{"compound": "Ca6SeTeS4", "space_group": "C2", "method": "DFT-HSE06", "cell volume per atom [A^3/atom]": 25.2}